DFT results

## LiRhPtBi (F-43m), at 6 GPa
PBEsol results
remark: doubtful: the average over energy may be far from the value at the Fermi level itself, and can even change the other way
density of states within about 0.2 eV of the Fermi level: 0.877 states/eV per atom

## Si2CGe (P63mc)
PBE results
density of states within about 0.2 eV of the Fermi level: 0.201 states/eV per atom

## Ni3IrGe2Si2 (I4mm), -3% uniaxial strain along [110], other dimensions held
optB88-vdW results
density of states within about 0.2 eV of the Fermi level: 0.218 states/eV per atom

## TaTi3Si3Ge (Pmm2), -1.2% biaxial strain in the (001) plane
AM05 results
density of states within about 0.2 eV of the Fermi level: 0.574 states/eV per atom

## V2Nb2MoC5 (R-3m)
r²SCAN+rVV10 results
density of states within about 0.2 eV of the Fermi level: 0.507 states/eV per atom

## MoSnS4, sheet
r2SCAN results
density of states within about 0.2 eV of the Fermi level: 0.356 states/eV per atom

## Au4C3 (R-3m)
LDA results
density of states within about 0.2 eV of the Fermi level: 0.425 states/eV per atom

## Fe2NiNO (I4mm), -2.4% biaxial strain in the (100) plane
PBE results
density of states within about 0.2 eV of the Fermi level: 0.876 states/eV per atom
spin polarisation near the Fermi level: -52.17 %
largest spin moment on one atom: 3.408 μB
energy relative to the unstrained cell: 11.43 meV/atom
mean in-plane stress, positive in tension: -7.059 GPa

## Hf3TiN4 (R-3m)
rVV10 results
density of states within about 0.2 eV of the Fermi level: 0.330 states/eV per atom

## Ge2SbGaTe5 (P3m1), +1.6% biaxial strain in the (0001) plane, other dimensions held
LDA results
density of states within about 0.2 eV of the Fermi level: 0.268 states/eV per atom
energy relative to the unstrained cell: 4.664 meV/atom
mean in-plane stress, positive in tension: 1.764 GPa

## AuSn3 (I4/mmm)
PBEsol results
density of states within about 0.2 eV of the Fermi level: 0.464 states/eV per atom

## HfTiIr2Si4 (Pm), -2% uniaxial strain along [010]
SCAN results
density of states within about 0.2 eV of the Fermi level: 0.499 states/eV per atom